Computed values

Calculations on NaSrCaInBr<sub>6</sub> (R3, No. 146) (same cell size and shape as NaCaCdInBr<sub>6</sub>) with PBEsol yield a lowest Γ-point phonon frequency excluding acoustic modes (imaginary reported as negative) of 37.85 1/cm, a mean high-frequency relative permittivity of 3.697, an orientationally averaged refractive index in the long-wavelength limit of 1.923 and a birefringence n<sub>∥</sub> − n<sub>⊥</sub> relative to the optic axis of -0.038.
With AM05, we obtain for atokite (Pd<sub>3</sub>Sn) (biaxially strained by +3.6% in the (001) plane) a lowest Γ-point phonon frequency excluding acoustic modes (imaginary reported as negative) of 83.48 1/cm.